Simulation summary

r2SCAN+rVV10 gives wurtzite GaN with Ca on 8.33% of the cation sites and Si on 8.33% of the cation sites ((0001) film at 0% biaxial strain, one quasi-random Ga40Ca4Si4N48 cell) an effective coordination number of N of 3.7 and a mean bond length of N of 1.928 Å.
r2SCAN+rVV10 gives layered hexagonal (held flat) GaN with Zn on 25% of the cation sites and W on 8.33% of the cation sites (stress-free, one quasi-random Ga32Zn12W4N48 cell) an effective coordination number of N of 3.6 and a mean bond length of N of 1.954 Å.